Task: estimate the r2SCAN+rVV10 result for PbSiC3 [R-3m] (remark: without LO-TO splitting).
Answer: top zone-centre optical mode 1550 cm-1

Q: What does PET-MAD-S 1.6 (machine-learned potential) give for Mg3PbSe2Te2 [Amm2] (remark: without LO-TO splitting)?
A: The top zone-centre optical mode is 288 cm-1.

Q: What does DFT-PBEsol give for the magnesium carbide Mg2C [Fm-3m] (remark: without LO-TO splitting)?
A: The top zone-centre optical mode is 405 cm-1.

Task: estimate the DFT-PBEsol result for HfZrTa2Ge2 [I4mm] (-1% uniaxial strain along [110]) (remark: without LO-TO splitting).
Answer: top zone-centre optical mode 250 cm-1

Task: estimate the DFT-PBEsol result for La2CdAl7 intermetallic [P4mm] (remark: without LO-TO splitting).
Answer: top zone-centre optical mode 394 cm-1

Task: estimate the HISS result for the magnesium cadmium sulfide MgCd3S4 [P3m1] (remark: without LO-TO splitting).
Answer: top zone-centre optical mode 371 cm-1

Q: What does MACE-MPA-0 (machine-learned potential) give for InB3Sb2As2 [Amm2] (remark: without LO-TO splitting)?
A: The top zone-centre optical mode is 453 cm-1.

Task: estimate the SevenNet-0 (machine-learned potential) result for LiYPdPb intermetallic [F-43m] (remark: without LO-TO splitting).
Answer: top zone-centre optical mode 277 cm-1